- orthorhombic In2Sn2S5 (space group Pmc2_1): r2SCAN+rVV10 net moment 0.0 μB per atom
- orthorhombic MgAl2SiC3 (space group Pnma): r²SCAN net moment 0.0 μB per atom
- tetragonal Co5Cu3Be6 (space group P4/mmm): r²SCAN (remark: the magnetic order is undecided) net moment 0.0 μB per atom
- tetragonal niobium dioxide (NbO2) (space group P-4): r2SCANh net moment 0.0 μB per atom
- monoclinic Cu3Zn2O5 (space group C2): r²SCAN (remark: the magnetic order is undecided) net moment 0.1 μB per atom
- cubic TiCoRhIn (space group F-43m): r²SCAN net moment 0.0 μB per atom
- rock-salt strontium telluride: r2SCAN+rVV10 net moment 0.0 μB per atom
- tetragonal TiPd2Cu (space group P4/mmm): LDA net moment 0.0 μB per atom
- Sr4Sb2O9 (space group P321): r²SCAN net moment 0.0 μB per atom
- rhombohedral FeVO3 (space group R32): HSE06 net moment 0.0 μB per atom [measured: FeVO3 (phase not stated): saturation moment per atom 0.03 μB (4.2 K, at 11 kG, weak net moment, vibrating coil magnetometer)]
- triclinic NiNbF8 (space group P1): r2SCAN+U+rVV10 (remark: the magnetic order is undecided) net moment 0.1 μB per atom
- orthorhombic RuWO5 (space group Pnna): r2SCAN+rVV10 net moment 0.0 μB per atom
- tetragonal Y3SiH4 (space group P4/mmm): r²SCAN net moment 0.0 μB per atom
- monoclinic SrCoMnN2 (space group Pc): r²SCAN net moment 0.0 μB per atom
- NiPd3Te (space group I4/mmm): r²SCAN net moment 0.3 μB per atom
- Ta4N (space group C2/m): r²SCAN net moment 0.0 μB per atom